Calculated properties

| Formula | Symmetry | Theory | Result |
|---|---|---|---|
| LiAuSb | P4/nmm, #129 | r2SCAN+D3(BJ) | density of states within about 0.4 eV of the Fermi level 0.443 states/eV per atom; energy relative to the F-43m order 126.9 meV/atom |
| VWO5 | Pmn2_1, #31 | DFT-PBEsol | density of states within about 0.4 eV of the Fermi level 0.261 states/eV per atom; spin polarisation near the Fermi level 69.12 %; largest spin moment on one atom 0.680 μB |